DFT results

Task: estimate the an optimally tuned hybrid (PBE-based) result for MgMoSeO₆ [P2₁2₁2].
Answer: tuned fraction of short-range exact exchange 20.4 % and Wannier spread Ω of the orbital used for tuning 1.16 Å²

Q: What does an optimally tuned hybrid (PBE-based) give for LuCuO₂ [P6₃/mmc]?
A: The tuned fraction of short-range exact exchange is 28.6 % and the Wannier spread Ω of the orbital used for tuning is 1.15 Å².

Q: What does an optimally tuned hybrid (PBE-based) give for Bi₂S₃ (bismuth(III) sulfide) [C2/m]?
A: The tuned fraction of short-range exact exchange is 18.2 % and the Wannier spread Ω of the orbital used for tuning is 4.00 Å².

Q: What does an optimally tuned hybrid (PBE-based) give for CaZr(AsO₄)₂ [I-4m2]?
A: The tuned fraction of short-range exact exchange is 28.8 % and the Wannier spread Ω of the orbital used for tuning is 1.98 Å².

Task: estimate the an optimally tuned hybrid (PBE-based) result for SnGeO4 [Cmmm].
Answer: tuned fraction of short-range exact exchange 25.4 % and Wannier spread Ω of the orbital used for tuning 0.82 Å²

Q: What does an optimally tuned hybrid (PBE-based) give for CsTiWO₄(AsO₄) [P3]?
A: The tuned fraction of short-range exact exchange is 30.4 % and the Wannier spread Ω of the orbital used for tuning is 0.96 Å².

Task: estimate the an optimally tuned hybrid (PBE-based) result for Zn₄In₂As₃I₅ [Pmm2].
Answer: tuned fraction of short-range exact exchange 25.8 % and Wannier spread Ω of the orbital used for tuning 3.22 Å²

Q: What does an optimally tuned hybrid (PBE-based) give for InAl₂F₇ [Pmc2₁]?
A: The tuned fraction of short-range exact exchange is 45.7 % and the Wannier spread Ω of the orbital used for tuning is 4.75 Å².

Q: What does an optimally tuned hybrid (PBE-based) give for Y₂Ti₃O₉ [P2₁2₁2₁]?
A: The tuned fraction of short-range exact exchange is 21.3 % and the Wannier spread Ω of the orbital used for tuning is 1.12 Å².

Q: What does an optimally tuned hybrid (PBE-based) give for Ag₂ZnSiO₄ [Pc]?
A: The tuned fraction of short-range exact exchange is 41.9 % and the Wannier spread Ω of the orbital used for tuning is 0.72 Å².

Task: estimate the an optimally tuned hybrid (PBE-based) result for B1 magnesium selenide.
Answer: tuned fraction of short-range exact exchange 36.7 % and Wannier spread Ω of the orbital used for tuning 2.38 Å²

Task: estimate the an optimally tuned hybrid (PBE-based) result for baddeleyite (zirconium dioxide).
Answer: tuned fraction of short-range exact exchange 24.4 % and Wannier spread Ω of the orbital used for tuning 1.11 Å²